Simulation summary

P substituting for Cu at the (101)[010] symmetric tilt grain boundary in θ-CuAl2, one solute atom per 0.92 nm² | DFT-r2SCAN (remark: not checked against measurements; a lower structure of the clean boundary exists; the solute relaxes over 1 Å off that site) | lowest segregation energy, referenced to a substitutional site in bulk CuAl2 (negative values favour segregation): -0.01 eV